Calculated properties

PBEsol gives a single Y adatom on Ru(10-10) a distance to the nearest Ru atom (at the easiest hop's saddle) of 2.76 Å, a height above the clean surface's outermost atom (at the easiest hop's saddle) of 1.76 Å, a Bader charge (at the easiest hop's saddle) of 1.35 e and a magnitude of its Hirshfeld spin moment (at the easiest hop's saddle) of 0.00 μB.